Simulation summary

Crystal & Case & Method & Remark & −log K$_{a}$ at 25 °C \\
\hline
loss of H⁺ from the neutral complex [Sn(C$_{6}$H$_{4}$O$_{2}$)(OH)$_{2}$(H$_{2}$O)$_{2}$] to give [Sn(C$_{6}$H$_{4}$O$_{2}$)(OH)$_{3}$(H$_{2}$O)]⁻ in water & ligand, in any protonation state: catecholate & r2SCAN-D4/SMD//B3LYP-D4 with 12 explicit outer waters & the same calculation in ωB97M-V/SMD missed its lab check; the method's mean absolute error on like measurements is 2.6 log units & 3.1 \\
aqueous deprotonation with ligand loss [Mn(C$_{4}$H$_{5}$O$_{6}$)(H$_{2}$O)$_{4}$]⁺ → [Mn(C$_{4}$H$_{4}$O$_{6}$)(H$_{2}$O)$_{3}$] + H$_{2}$O + H⁺ & ligand, in any protonation state: L-tartrate & PBE0-D3(BJ)/SMD//B3LYP-D4 with 12 explicit outer waters & the same calculation in ωB97M-V/SMD missed its lab check; the method's mean absolute error on like measurements is 2.2 log units & 4.1 \\